Crystal	Space group	Case	Method	Remark	Result
MnCo4Ge6	No. 121	-	PBEsol+SOC	-	average DOS within approximately ±0.4 eV of the Fermi level 0.427 states/eV per atom; largest atomic spin magnetic moment 3.824 μ_B; maximum absolute local orbital moment 0.009 μ_B
Sc5N4	No. 166	neutral missing Sc atom (site 3 of 3), calculated in a cell of 36 atoms	LDA	-	average DOS within approximately ±0.4 eV of the Fermi level 0.248 states/eV per atom
Ta3Mo2Cr3N4	No. 99	neutral Mo-on-Cr antisite defect (14-fold site), calculated in a cell of 48 atoms	PBEsol	-	average DOS within approximately ±0.4 eV of the Fermi level 0.372 states/eV per atom; spin polarisation of the electronic states near the Fermi level 10.42 %; cell spin magnetic moment 6.864 μ_B; largest atomic spin magnetic moment 1.776 μ_B
WSnTe4	No. 1	-	HSEsol	-	average DOS within approximately ±0.4 eV of the Fermi level 0.443 states/eV per atom
MgPt2Ga	I4/mmm	-	HSE06	-	average DOS within approximately ±0.4 eV of the Fermi level 0.195 states/eV per atom
NiLi6	No. 12	-	PBEsol	-	average DOS within approximately ±0.4 eV of the Fermi level 0.454 states/eV per atom
ordered Ba0.5Sr0.5Au2	No. 191	neutral missing Sr atom, calculated in a cell of 24 atoms	HSE06	-	average DOS within approximately ±0.4 eV of the Fermi level 0.235 states/eV per atom
Ti8C4O3	No. 12	-	r2SCAN+SOC	-	average DOS within approximately ±0.4 eV of the Fermi level 0.410 states/eV per atom
YRe4Si2	No. 136	Ga incorporated on the Si sublattice, on 1 of 8 sublattice sites	HSE06	-	average DOS within approximately ±0.4 eV of the Fermi level 0.328 states/eV per atom
YPd6Cu6	C2/m	neutral Pd-on-Cu antisite (site 2 of 2), 26-atom cell	r²SCAN	-	average DOS within approximately ±0.4 eV of the Fermi level 0.316 states/eV per atom
Zr4S2Se5Te	P3m1	O substituting for S (site 1 of 2), 1 in 6	r²SCAN	doubtful	average DOS within approximately ±0.4 eV of the Fermi level 0.167 states/eV per atom
HfVMo14	No. 65	-	r2SCAN+D3(BJ)-ATM	-	average DOS within approximately ±0.4 eV of the Fermi level 0.529 states/eV per atom